Simulation summary

formula  space group  system  theory  remark  result  measured
ordered Hf0.5Zr0.5O2  Pc, monoclinic  -  PBEsol  -  static dielectric constant κ 24.1  Hf0.5Zr0.5O2 (alloy, mixed orthorhombic/tetragonal): static permittivity = 36 (298 K, 10 nm ALD film, oxygen-rich (10 s ozone dose), 1 kHz, zero bias, small-signal capacitance)
InGaZnO4  R3m, rhombohedral  +1% axial strain in the [0001] direction  PET-OMAD-S+D3(BJ) (machine-learned potential)  -  total energy per atom referenced to zero strain 0.651 meV/atom; uniaxial stress σ (positive in tension) 1.804 GPa  -
Ge2As2S5  P-3m1, trigonal  -  LDA  -  computed band-gap energy 0.52 eV  -
SrZnSi2N4  I-4  -  PET-MAD-S 1.6 (machine-learned potential)  without LO-TO splitting  highest-frequency Γ mode without LO–TO splitting 919 cm^-1  -
AlN  P42/mnm  -  r2SCAN  -  formation enthalpy -1.60 eV/atom  AlN (hexagonal, P63mc): formation enthalpy = -318 kJ/mol (298 K)
CdTlGaSe2Te2  C2, monoclinic  at the lattice parameters of CdInGaSe2Te2  HSE06  -  computed smallest direct gap 1.209 eV  -
Mg2Y3Li  P4/mmm, tetragonal  -  optB86b-vdW  doubtful: it includes the strain energy of another functional's geometry  formation enthalpy -0.02 eV/atom  -
Ba4P2S  Cmce, orthorhombic  -  HISS+SOC  -  cell volume per atom 38.4 Å³/atom  -